* Na₂PbNiO₄ (P2/m, #10): r2SCAN+U E_form -1.46 eV/atom
* CaPt2Zn4 (P42/mnm): DFT (r2SCAN) E_form -0.65 eV/atom